First-principles data

Q: What does transition-state theory on r²SCAN+rVV10 give for the reaction Hf(MeCp)2Me2 → Hf(MeCp)2Me* + Me* (Hf(MeCp)2Me2 = dimethylbis(methylcyclopentadienyl)hafnium) at a full inhibitor layer of butanethiol (bound by BuSH → C4H9S* + ½ H2; 6.1 per nm²), less one molecule per cell, on clean Cu(111) surface (10 Pa gas pressure, 1.48 nm² cell) (remark: not checked against measurements; a higher saddle may lie on the way; a surface atom is drawn up, over an unknown barrier; from a constrained structure, not a true saddle; its electronic state is in doubt; the inhibitors move aside, over an unknown barrier; with estimated vibrations)?
A: The log10 of the first-order pre-exponential factor for reaction of the adsorbed species in s⁻¹ at 250 °C is 12.2 and the log k (base 10, k in s⁻¹) for the surface reaction from the adsorbed state at 250 °C is -20.6.

Task: estimate the RPBE//r²SCAN+rVV10 result for the reaction C4H7O* + H2O → butanal + OH* at a full inhibitor layer of butanal (bound by butanal → C4H7O* + ½ H2; 6.1 per nm²) on clean Co(0001) surface (simulation cell cross-section 1.47 nm²) (remark: r2SCAN+rVV10 missed its lab check on layers' densities and losses; other bonds change too).
Answer: reaction energy to the fully separated products, referenced to the separated reactants -0.44 eV and energy cost of desorbing the volatile by-product -2.18 eV

Q: What does transition-state theory on optB88-vdW//r²SCAN+rVV10 give for the reaction O-H* + Ir(MeCp)(chd) → O-Ir(chd)* + MeCpH (Ir(MeCp)(chd) = (1,3-cyclohexadiene)(methylcyclopentadienyl)iridium) at a full inhibitor layer of (dimethylamino)trimethylsilane (bound by SiMe3(NMe2) + H* → SiC3H9* + C2H7N; 2.8 per nm²) on OH-terminated amorphous SiO$_{2}$ (4.1 OH nm⁻²) (10 Pa gas pressure, 1.45 nm² cell) (remark: not checked against measurements; from a constrained structure, not a true saddle; one patch of a glass that a learned potential made; the slab has a lower form; with estimated vibrations)?
A: The Arrhenius parameter E$_{a}$ for the rate constant from the adsorbed state at 250 °C is 3.80 eV, the log k (base 10, k in s⁻¹) for the surface reaction from the adsorbed state at 250 °C is -23.0 and the log10 of the reaction probability at 250 °C is -34.3.

Q: What does transition-state theory on rev-vdW-DF2//r²SCAN+rVV10 give for the reaction Cl* + HfCp(NMe2)3 → NMe2* + Hf(C5H5)Cl(NMe2)2 (HfCp(NMe2)3 = (cyclopentadienyl)tris(dimethylamido)hafnium) on Si(100)-(2×1), with one Cl on each dimer atom (1.18 nm² cell, gas at 10 Pa) (remark: this method missed its lab check on sticking probabilities; a lower path may exist)?
A: The log10 of the reverse rate constant in s⁻¹ at 250 °C is -6.8 and the log10 of the reaction probability at 250 °C is -15.8.

Q: What does transition-state theory on r²SCAN+rVV10 give for MoO2Cl2 adsorbed on a full inhibitor layer of benzenethiol (bound by PhSH → C6H5S* + ½ H2; 2.0 per nm²), less one molecule per cell, on clean Mo(110) surface (simulation cell cross-section 1.54 nm²) (remark: not checked against measurements; with estimated vibrations)?
A: The Arrhenius activation energy of molecular desorption at 400 °C is 4.67 eV, the log₁₀ of the Arrhenius prefactor for desorption of the intact molecule, in s⁻¹, at 400 °C is 18.2, the log10 of the molecular desorption rate constant in s⁻¹ at 250 °C is -26.9, the log10 of the molecular desorption rate constant in s⁻¹ at 400 °C is -16.8 and the log10 of the molecular desorption rate constant in s⁻¹ at 550 °C is -10.5.

Q: What does transition-state theory on optB88-vdW//r²SCAN+rVV10 give for the reaction HfCl4 → HfCl3* + Cl* at a full inhibitor layer of aniline (bound by aniline + OH* → C6H6N* + H2O; 3.3 per nm²) on hydroxylated hexagonal La$_{2}$O$_{3}$(0001) slab with a surface OH concentration of 10.0 nm⁻² (10 Pa gas pressure, 1.20 nm² cell) (remark: not checked against measurements; a surface atom is drawn up, over an unknown barrier; from a constrained structure, not a true saddle; other bonds change too; the product can fall back, so it assumes a further step that takes 1 s; the slab has a lower form; the surface has many forms, and lower ones may exist; the top may be a constrained point on the way into the layer; with estimated vibrations)?
A: The log10(net TOF / s⁻¹) at 150 °C, without competing reactions is -2.3, the log10(net TOF / s⁻¹) at 250 °C, without competing reactions is -3.3 and the log10(net TOF / s⁻¹) at 350 °C, without competing reactions is -5.0.

Q: What does r²SCAN+rVV10 give for the reaction MoCl5 → MoCl4* + Cl* (opening one of the surface's Si-Ge bonds) on Si$_{0.5}$Ge$_{0.5}$(100) with Si-OH and Ge-H on every dimer, zigzagging between the two sides of the row (simulation cell cross-section 1.22 nm²) (remark: not checked against measurements; one random arrangement of the alloy)?
A: The reaction energy before product desorption, relative to the separated reactants, with the surface annealed is -1.99 eV.

Task: estimate the r²SCAN+rVV10 result for the reaction HfCl4 → HfCl3* + Cl* at a full inhibitor layer of aniline (bound by aniline → C6H6N* + ½ H2; 4.0 per nm²), less one molecule per cell, on (0001) face of ruthenium with atomic oxygen adsorbed in one of every four hcp hollows (2×2 periodicity) (simulation cell cross-section 1.76 nm²) (remark: not checked against measurements; from a constrained structure, not a true saddle).
Answer: E$_{TS}$ relative to the separated reactants -2.16 eV, E$_{TS}$ − E$_{IS}$, with the adsorbed state as initial state (IS) 0.05 eV and increase in TS energy caused by the inhibitor, relative to the uninhibited surface, each at its best site 0.15 eV

Q: What does transition-state theory on optB88-vdW//r²SCAN+rVV10 give for the reaction Ru(dmbd)(CO)3 → Ru(dmbd)(CO)2* + CO (Ru(dmbd)(CO)3 = tricarbonyl(2,3-dimethylbutadiene)ruthenium) on hydroxylated wurtzite ZnO(0001), with 5.6 bridging OH per nm² (1.08 nm² cell, gas at 10 Pa) (remark: r2SCAN+rVV10 missed its lab check on sticking probabilities; a lower, reacted state exists; the polar slab has an unscreened field)?
A: The Arrhenius parameter E$_{a}$ for the rate constant from the adsorbed state at 250 °C is 1.23 eV, the log k (base 10, k in s⁻¹) for the surface reaction from the adsorbed state at 250 °C is 0.3, the log10 of the reverse rate constant in s⁻¹ at 250 °C is 8.4 and the log10 of the reaction probability at 250 °C is -10.3.

Task: estimate the transition-state theory on ωB97M-V//r²SCAN+rVV10 result for tetrakis(dimethylamido)hafnium adsorbed on a full inhibitor layer of butyltrihydroxysilane (bound by Si(nBu)(OH)3 + OH* → SiC4H11O3* + H2O; 4.2 per nm²), less one molecule per cell, on OH-terminated amorphous HfO$_{2}$ (6.7 OH nm⁻²) (10 Pa gas pressure, 1.19 nm² cell) (remark: not checked against measurements; one patch of a glass that a learned potential made; the reference layer relaxed to a lower form; with estimated vibrations).
Answer: log10 θ$_{mol}$,eq (fractional, non-reactive) at 250 °C -6.0

Task: estimate the r²SCAN+rVV10 result for the reaction Mo(PhEt)(PhEt·H)* + H2 → MoH(PhEt)(PhEt·H)* + H* (with that H on an atom that held the fragment) on amorphous TiO$_{2}$ surface with an OH density of 4.1 nm⁻² and chemisorbed O-Mo(PhEt)(PhEt·H)* formed when Mo(PhEt)2 reacts at O-H* with H transferred to one ethylbenzene ligand (simulation cell cross-section 1.46 nm²) (remark: one patch of a glass that a learned potential made; the precursor's own reaction is doubtful).
Answer: H–O separation at the saddle point for the bond that forms 1.94 Å, Mo–H separation at the saddle point for the bond that forms 2.34 Å, H-H distance at the transition state, for a bond that the reaction breaks 0.77 Å and lower bound on the imaginary frequency of the transition state 384 cm^-1

Task: estimate the transition-state theory on optB88-vdW//r²SCAN+rVV10 result for the reaction C6H13F3NSi* → C3H4F3* + C3H9NSi* at a full inhibitor layer of (dimethylamino)dimethyl(3,3,3-trifluoropropyl)silane (bound by SiMe2(C2H4CF3)(NMe2) → SiC6H13NF3* + CH3*; 1.3 per nm²) on clean W(110) surface (simulation cell cross-section 1.48 nm²) (remark: r2SCAN+rVV10 missed its lab check on layers' densities and losses; the products may lie far above their lowest places; with estimated vibrations).
Answer: log10 of the reverse rate constant in s⁻¹ at 250 °C 7.6

Task: estimate the r²SCAN+rVV10 result for the reaction MoO2Cl2 → MoO2Cl* + Cl* at a full inhibitor layer of benzaldehyde (bound by benzaldehyde → benzaldehyde*; 2.2 per nm²), less one molecule per cell, on bare TiN(100) surface (simulation cell cross-section 1.78 nm²).
Answer: length of the reacting Mo–Cl bond in the transition-state structure 4.36 Å and length of the reacting Cl–Ti bond in the transition-state structure 3.02 Å

Q: What does RPBE//r²SCAN+rVV10 give for the reaction Ti(NMe2)4 → Ti(NMe2)3* + NMe2* (Ti(NMe2)4 = tetrakis(dimethylamido)titanium) on amorphous RuO$_{2}$ film on Ru(0001) bearing 3.8 OH/nm² (model of the native oxide on Ru) (simulation cell cross-section 1.57 nm²) (remark: not checked against measurements; its electronic state is in doubt; one patch of a glass that a learned potential made; other bonds change too)?
A: The reaction energy before product desorption, relative to the separated reactants, with the surface annealed is 0.93 eV.

Q: What does r²SCAN+rVV10 give for the reaction O-H* + SiHCl3 → O-SiCl3* + H2 on amorphous Al2O3 with 7.2 OH per nm² (1.11 nm² cell) (remark: not checked against measurements; one patch of a glass that a learned potential made; other bonds change too; the slab has a lower form)?
A: The energy of the adsorbed products relative to the separated reactants is -1.37 eV.

Task: estimate the transition-state theory on ωB97M-V//r²SCAN+rVV10 result for tetrakis(tert-butoxo)hafnium adsorbed on H-terminated 4H-SiC(0001) (one H per surface Si atom) (10 Pa gas pressure, 1.56 nm² cell) (remark: not checked against measurements; on the hexagonally stacked one of this polytype's two terraces).
Answer: log10 θ$_{mol}$,eq (fractional, non-reactive) at 250 °C -7.3